Compound & Symmetry & System & Theory & Remark & Result \\
\hline
reaction cyclo[CH2CHCHCHCHCH]* → C6H6* + H* on Si-terminated hexagonal MoSi2(10-11) & - & - & optB88-vdW//rev-vdW-DF2 & the same calculation in rev-vdW-DF2 missed its lab check & transition-state energy relative to the adsorbed reactant 0.87 eV \\
orthorhombic dinickel silicide & #62 & bound C–vacancy pair, with the vacancy on the Ni site,, energetically most favorable Ni site, C adjacent to 3 Ni and 3 Si & r2SCAN & rough, from a coarse k-mesh & defect relaxation volume -0.2 Å3 \\
aqueous oxidation of the Si-Si bond of Si(BH3⁻)(SiH3)(OH)-SiH3 (a cluster model of silicon with boron) by H2O2 & - & etchant conc. 1 M, single-step oxidation, 3 added explicit H₂O & LC-ωPBE-D3(BJ)/SMD//B3LYP-D4 & this method missed its lab check & G(reactant complex) − G(separated reactants) at 25 °C 16.2 kJ/mol; Gibbs energy of the transition state relative to the separated reactants (2 Si-O bonds form, Si-Si breaks, O-O breaks and 5 H transfers, 25 °C) 155.0 kJ/mol; G(product complex) − G(separated reactants) at 25 °C -497.0 kJ/mol \\
terbium-doped Hf$_{0.5}$Zr$_{0.5}$O$_2$, monoclinic P21/c polymorph, 12.5% cation-site substitution, 3.12% of O sites vacant as compensation & - & 0 GPa, Hf$_{14}$Zr$_{14}$Tb$_4$O$_{62}$ quasirandom supercell, single configuration & r2SCAN & not checked against measurements & one third of the trace of the optical dielectric tensor 4.58 \\
Cl⁻ formation from gas-phase MnCl(CO)3⁻ by neutral loss of Mn(CO)3 & - & - & ωB97M-V//ωB97X-D3(BJ) & not checked against measurements; the double hybrid and the other functionals disagree & D(0 K) 2.50 eV \\
β-Si3N4(0001) with 6.0 NH2 and 6.0 NH per nm² & - & N atom (in C10H24N3W; bonded to 2 C and W) of the adsorbed product of the step N-H* + W(NtBu)2(NMe2)2 → N-W(NtBu)2(NMe2)* + HNMe2, coverage 0.67 per nm² & HSE06 ΔSCF on r2SCAN+rVV10 geometries & its lab check passed, but had no case like this; the product may have lower forms & N 1s binding energy (referenced to the vacuum level of the adsorbate-free surface, calibrated to one measured line) 402.59 eV; N 1s CLS relative to the substrate component 2.15 eV \\
the reaction HF* → F* + H* on Ir(211) precovered with 14.6 F per nm² & - & 1.09 nm² cell & r2SCAN+rVV10//rev-vdW-DF2 & the same calculation in rev-vdW-DF2 missed its lab check on clean surfaces' barriers; the layer has a lower arrangement that the search missed; the layer rearranges into a higher form than its reference, and a lower one may exist; only an estimate, as no saddle converged & TS energy vs. gas-phase reactant 0.97 eV; difference in gas-referenced transition-state energy between the covered and clean surfaces (covered − clean) 1.04 eV \\
pseudomorphic Ag on Hf(0001) & - & 2 monolayers & r2SCAN+rVV10 & the slab's magnetism may be an artefact & WF 4.29 eV; minimum first-layer–substrate Hf distance 2.97 Å; top-layer spin magnetic moment per atom (Hirshfeld, absolute value) 0.00 μB; d-band center (ε$_d$) of the topmost layer relative to E$_F$ -4.10 eV \\